| compound | space group | case | functional | remark | result |
|---|---|---|---|---|---|
| Mg1 Se8 Zn7 | F4̄3m | Ni_Zn, ordered alloy, 24g, Se×4 at 2.46 Å on average | r2SCAN with HSE06 band edges | this method missed its lab check on levels | zero phonon line (hole capture at charge -1) 1.90 eV; relaxation energy (hole capture at charge -1) 0.19 eV; mean phonon energy (hole capture at charge -1) 24 meV; lower bound on the Huang Rhys factor (hole capture at charge -1) 7.9; classical barrier to nonradiative capture (hole capture at charge -1) 3.93 eV; emission width at 300 K (hole capture at charge -1) 0.24 eV |
| silicon carbodiimide nitride (Si₂CN₄) | Aea2 | Ruᵢ | DD-RSH-CAM | a lower state may be missing; this method missed its lab check on levels | zero phonon line (hole capture at charge 0) 4.10 eV; relaxation energy (hole capture at charge 0) 1.68 eV; mean phonon energy (hole capture at charge 0) 73 meV; lower bound on the Huang Rhys factor (hole capture at charge 0) 22.9; classical barrier to nonradiative capture (hole capture at charge 0) 0.88 eV; emission peak if radiative (hole capture at charge 0) 2.42 eV |
| S3 Se1 Zn4 | P4̄3m | C_Se, alloy with ordered site occupancies | DD-RSH-CAM | - | zero phonon line (hole capture at charge -2) 2.34 eV; relaxation energy (hole capture at charge -2) 0.64 eV; mean phonon energy (hole capture at charge -2) 31 meV; lower bound on the Huang Rhys factor (hole capture at charge -2) 20.9; classical barrier to nonradiative capture (hole capture at charge -2) 1.12 eV; emission peak if radiative (hole capture at charge -2) 1.70 eV |
| Al4 As1 Sb3 | P4̄3m | C_Al, alloy with ordered site occupancies | r2SCAN+rVV10 with HSE06 band edges | this method missed its lab check on levels | zero phonon line (hole capture at charge 0) 0.75 eV; relaxation energy (hole capture at charge 0) 0.11 eV; mean phonon energy (hole capture at charge 0) 28 meV; lower bound on the Huang Rhys factor (hole capture at charge 0) 4.0; classical barrier to nonradiative capture (hole capture at charge 0) 0.91 eV; emission width at 300 K (hole capture at charge 0) 0.19 eV |
| wurtzite BeO | P63mc | Ce on Be's site | DD-RSH-CAM | not checked against measurements | zero phonon line (electron capture at charge +2) 7.45 eV; relaxation energy (electron capture at charge +2) 1.21 eV; mean phonon energy (electron capture at charge +2) 108 meV; lower bound on the Huang Rhys factor (electron capture at charge +2) 11.2; classical barrier to nonradiative capture (electron capture at charge +2) 8.01 eV; emission peak if radiative (electron capture at charge +2) 6.23 eV |
| Ge4 S1 Se3 | P1̄ | Co_Ge, ordered alloy, 2i site coordinated by 1 S and 2 Se, mean distance 2.53 Å | DFT-HSE06 | this method missed its lab check on levels | zero phonon line (hole capture at charge -1) 0.97 eV; relaxation energy (hole capture at charge -1) 0.32 eV; mean phonon energy (hole capture at charge -1) 16 meV; lower bound on the Huang Rhys factor (hole capture at charge -1) 19.6; classical barrier to nonradiative capture (hole capture at charge -1) 0.32 eV; emission peak if radiative (hole capture at charge -1) 0.65 eV |
| luzonite Ga₃AlAs₄ | - | P_Ga, alloy with ordered site occupancies | DFT-HSE06 | - | zero phonon line (electron capture at charge +2) 0.92 eV; relaxation energy (electron capture at charge +2) 0.17 eV; mean phonon energy (electron capture at charge +2) 28 meV; lower bound on the Huang Rhys factor (electron capture at charge +2) 6.3; classical barrier to nonradiative capture (electron capture at charge +2) 0.81 eV; emission peak if radiative (electron capture at charge +2) 0.75 eV |
| paraguanajuatite (bismuth triselenide) | - | Ge_Se, Wyckoff position 6c, coordinated by 3 Bi at an average distance of 2.85 Å | r2SCAN+rVV10 with HSE06 band edges | this method missed its lab check on levels | zero phonon line (hole capture at charge +3) 0.44 eV; relaxation energy (hole capture at charge +3) 0.28 eV |